Q: What does DFT-r2SCAN give for SrCu2O4 (I41/a)?
A: The volume per atom is 12.1 Å^3/atom.

Q: What does DFT-HSE06 give for Pd4Ag5 (Immm) (ε_biax = -3% in the (100) plane)?
A: The DOS within ~0.2 eV of EF is 0.227 states/eV per atom, the ΔE vs. the undeformed cell is 18.04 meV per atom and the average in-plane normal stress (+ tensile, − compressive) is -5.832 GPa.

Task: estimate the DFT-PBEsol result for layered hexagonal MgMoN2 (ε_biax = -1.5% in the (0001) plane).
Answer: hole effective mass (harmonic mean over directions) 0.438 m_0, ΔE vs. the undeformed cell 9.950 meV per atom and average in-plane normal stress (+ tensile, − compressive) -11.16 GPa

Q: What does DFT (LDA) give for TaNb2CN2 (P3m1)?
A: The DOS within ~0.2 eV of EF is 0.406 states/eV per atom.

Task: estimate the DFT-r2SCAN result for CrRh2S4 (Fd-3m).
Answer: volume per atom 17.7 Å^3/atom

Task: estimate the OFR2 result for Ti6PdPt (Pm-3).
Answer: calculated E_gap 0.00 eV

Task: estimate the DFT-HSE06 result for Cu2SrSnSe4 (I-42m) (under 4 GPa pressure).
Answer: calculated E_gap 0.70 eV

Q: What does DFT-PBEsol give for Bi4Ta2O11 (P-1)?
A: The formation enthalpy is -2.03 eV atom⁻¹.

Q: What does DFT-HSE06 give for SrPdSe (I41md) (in the unit cell of SrPdTe)?
A: The calculated E_gap is 0.42 eV.

Task: estimate the DFT-PBEsol result for Cd4HgS4Te (Imm2) (remark: doubtful: the gap is so narrow that the bands may be inverted).
Answer: electron effective mass m* 0.05 m_0

Q: What does DFT (LDA) give for Sc3BiSe2 (Immm) (in the unit cell of Sc3BiTe2)?
A: The DOS within ~0.2 eV of EF is 0.743 states/eV per atom.

Q: What does PBEsol+DMFT give for CoVAl (I4mm)?
A: The largest screened d-shell local moment in the paramagnetic phase is 0.339 μB, the instantaneous d-shell moment (maximum over sites) is 1.909 μB and the ratio of the quasiparticle effective mass to the band mass is 1.433.

Q: What does mBEEF give for Ca2MoRuO6 (C2/m)?
A: The formation enthalpy is -2.28 eV atom⁻¹.

Q: What does DFT-HSE06 give for Be2Sn2P3Bi (C2)?
A: The calculated smallest valence-to-conduction band gap at the same k-point is 0.928 eV.

Q: What does WC give for Sc4Te3Se (Pm-3m) (Imma ordering, 50% unlike pairs) (remark: doubtful: it includes the strain energy of another functional's geometry)?
A: The formation enthalpy is -1.26 eV atom⁻¹.

Q: What does DFT-HSE06 give for Mg3Zn3S4Te2 (P3m1)?
A: The formation enthalpy is -0.98 eV atom⁻¹.

Q: What does DFT (LDA) give for PtSSe (P63mc) (in the unit cell of HfSSe)?
A: The electron effective mass m* is 0.29 m_0.

Task: estimate the DFT-HSE06 result for Cr2OTeCl2 (Pmmn) (under 1 GPa pressure).
Answer: maximum local spin moment 3.553 μB

Task: estimate the rev-vdW-DF2 result for NbMoS4 (R3m).
Answer: DOS within ~0.2 eV of EF 0.450 states/eV per atom

Task: estimate the SevenNet-l3i5 (machine-learned potential) result for LaSnAgN (Cmcm).
Answer: volume per atom 20.8 Å^3/atom

Q: What does PBEsol+DMFT give for AgNi2IO6 (R3) (+1% biaxial strain in the (0001) plane) (remark: not the ground state)?
A: The largest screened d-shell local moment in the paramagnetic phase is 1.908 μB and the instantaneous d-shell moment (maximum over sites) is 1.936 μB.

Task: estimate the DFT-HSE06 result for Sc2Co3In (P63/mmc).
Answer: calculated E_gap 0.00 eV

Q: What does DFT-PBEsol give for GaAl4BAs6 (P3m1)?
A: The formation enthalpy is -0.23 eV atom⁻¹.

Task: estimate the DFT-PBEsol result for Sn3Ge2Si7 (Cm) (+1.2% uniaxial strain along [001]).
Answer: volume per atom 23.7 Å^3/atom

Q: What does BEEF-vdW give for La2Mn2Al2C (C2/m) (FM)?
A: The DOS within ~0.4 eV of EF is 0.870 states/eV per atom, the spin polarization near the Fermi level is -35.70 % and the maximum local spin moment is 1.815 μB.

Q: What does DFT-r2SCAN give for HfPdAg (I4mm) (-1% uniaxial strain along [110])?
A: The avg. transverse strain εT is 0.260 %.

Task: estimate the PET-OMat-S (machine-learned potential) result for RhPdNi2Ga2 (P4mm) (remark: without LO-TO splitting).
Answer: maximum zone-center phonon frequency (no LO-TO splitting) 254 1/cm

Task: estimate the DFT-r2SCAN result for AgZnTe2 (Aem2).
Answer: calculated E_gap 0.00 eV

Q: What does DFT-r2SCAN give for Sr6AsP2At3 (C2/m)?
A: The minimum distance from P to its nearest neighbors is 3.035 Å and the longest P–X distance (X = first-shell neighbor) is 3.048 Å.

Task: estimate the DFT-r2SCAN result for ZrIrSi (Pnma).
Answer: volume per atom 16.0 Å^3/atom

Task: estimate the rev-vdW-DF2 result for TiSeHBr (R3m) (in the unit cell of HfSeHBr).
Answer: GH 17.51 GPa, modulus of elasticity (Hill average) 41.97 GPa, single-crystal elastic constant C11 93.17 GPa, single-crystal elastic constant C12 31.38 GPa and single-crystal elastic constant C13 0.58 GPa

Task: estimate the SevenNet-l3i5 (machine-learned potential) result for Ti2Ag (I4/mmm) (-0.75% uniaxial strain parallel to [100]).
Answer: ΔE vs. the undeformed cell 0.164 meV per atom and uniaxial tensile stress (negative in compression) -0.415 GPa